GGA-PBEsol run on orthorhombic HfVB4 in Pmma, No. 51, (2,2) superlattice finished: electron-phonon coupling strength λ = 0.522, electron mean free path λ (300 K) = 5.325 nm
r²SCAN run on orthorhombic TiTa2W3 in Amm2, No. 38 finished: electron-phonon coupling strength λ = 0.561, electron mean free path λ (300 K) = 5.680 nm
GGA-PBEsol run on rock-salt ZrN, (110) in-plane biaxial strain of -1.6% finished: electron-phonon coupling strength λ = 0.663, electron mean free path λ (300 K) = 6.533 nm; vs observed: unstrained ZrN (Fm-3m): electron–phonon coupling constant 0.67
GGA-PBEsol run on cubic CaYCuAg in F-43m, No. 216, in the CaYAuAg lattice finished: electron-phonon coupling strength λ = 0.469, electron mean free path λ (300 K) = 5.592 nm
GGA-PBEsol run on La2PdSi in Amm2, on the lattice of La2CuSi finished: electron-phonon coupling strength λ = 0.915, electron mean free path λ (300 K) = 1.952 nm
GGA-PBEsol run on Pd2Au in Immm finished: electron-phonon coupling strength λ = 0.242, electron mean free path λ (300 K) = 14.68 nm
GGA-PBEsol run on orthorhombic CoP finished: electron-phonon coupling strength λ = 0.277, electron mean free path λ (300 K) = 6.279 nm
r²SCAN run on Ir, +0.8% strain applied along the [110] axis finished: electron-phonon coupling strength λ = 0.432, electron mean free path λ (300 K) = 8.438 nm; vs observed: unstrained Ir (fcc, Fm-3m): electron–phonon coupling constant 0.35
GGA-PBEsol run on TaNiSi in F-43m (remark: doubtful: two programs disagree under PBEsol) finished: electron-phonon coupling strength λ = 1.017
r²SCAN run on cubic ordered Ba0.5Sr0.5 in Fd-3m, No. 227 (remark: doubtful) finished: electron-phonon coupling strength λ = 0.376, electron mean free path λ (300 K) = 12.54 nm
GGA-PBEsol run on hexagonal Zr4InB2Se in P-6m2, No. 187 (remark: doubtful) finished: electron-phonon coupling strength λ = 0.595
r²SCAN run on orthorhombic TiW2C2 in Immm, No. 71, in the TiV2C2 lattice finished: electron-phonon coupling strength λ = 0.829, electron mean free path λ (300 K) = 3.382 nm
r²SCAN run on HfRhSi2 in Pmn21 finished: electron-phonon coupling strength λ = 0.788, electron mean free path λ (300 K) = 3.037 nm
GGA-PBEsol run on orthorhombic BaNbO3 in Cmmm, No. 65, in the SrNbO3 lattice finished: electron-phonon coupling strength λ = 0.187, electron mean free path λ (300 K) = 21.18 nm
r²SCAN run on HfV3CN2 in Imm2 finished: electron-phonon coupling strength λ = 0.937, electron mean free path λ (300 K) = 1.592 nm
r²SCAN run on α-WP2, applied [100]–[010] shear of +1.8% finished: electron-phonon coupling strength λ = 0.372, electron mean free path λ (300 K) = 5.609 nm
r²SCAN run on monoclinic CoZnSi in P21/m, No. 11 finished: electron-phonon coupling strength λ = 0.249, electron mean free path λ (300 K) = 8.402 nm
GGA-PBEsol run on cubic Mg2PtAg in Fm-3m, No. 225 finished: electron-phonon coupling strength λ = 0.246, electron mean free path λ (300 K) = 21.90 nm
r²SCAN run on HfZrMo4 in F-43m finished: electron-phonon coupling strength λ = 0.286, electron mean free path λ (300 K) = 10.40 nm
GGA-PBEsol run on orthorhombic RuRh in Pmmn, No. 59 finished: electron-phonon coupling strength λ = 0.522, electron mean free path λ (300 K) = 5.807 nm
GGA-PBEsol run on orthorhombic ScTiIr2 in Cmmm, No. 65, in the ScHfIr2 lattice finished: electron-phonon coupling strength λ = 0.741, electron mean free path λ (300 K) = 5.421 nm
r²SCAN run on orthorhombic NbW2CN2 in Amm2, No. 38 finished: electron-phonon coupling strength λ = 0.579, electron mean free path λ (300 K) = 5.359 nm
GGA-PBEsol run on orthorhombic NbWSi in Fmmm, No. 69, in the HfWSi lattice finished: electron-phonon coupling strength λ = 0.860, electron mean free path λ (300 K) = 2.134 nm
r²SCAN run on orthorhombic NbWB in Cmcm, No. 63 finished: electron-phonon coupling strength λ = 0.278, electron mean free path λ (300 K) = 13.64 nm